Compound; Case; Method; Silicon–oxygen separation along the bond to the leaving group [Å]
the first intermediate in the aqueous cleavage of the Si-O bond of SiF3-OSiH3 (a cluster model of SiO2) by H3PO4; "4 further explicit waters, etchant at 1 mol/L, associative path; at this point: adduct"; B3LYP-D4/C-PCM; 1.641